Simulation summary

Crystal & System & Method & Remark & Added thermal resistivity at 300 K [m K/kW] \\
\hline
beta-Si3N4 & Bi on the Si site (Bi_Si), q = -1, Bi relaxed off-site to a vacancy–interstitial-like geometry, no electron–phonon scattering, defect density 1e20 cm⁻³, isotropic average & PBEsol (partly with r²SCAN force constants) + T-matrix and Boltzmann transport & the same calculation in r2SCAN missed its lab check on dopants that give free carriers; the defect's scattering is probably a little low; this method makes the pure crystal's conductivity far too high & 17 \\